Crystal & System & Method & Remark & Nuclear quadrupole coupling constant C_Q of ⁶⁷Zn [MHz] \\
\hline
a-InGaZnO (In:Ga:Zn = 1:3:6) & Zn atom (bonded to 4 O at 1.92 to 1.99 Å), defect-free, melt-quenched sample 5 & LAK on r²SCAN geometries & such values missed their lab check; a learned potential made the glass & -18.6 \\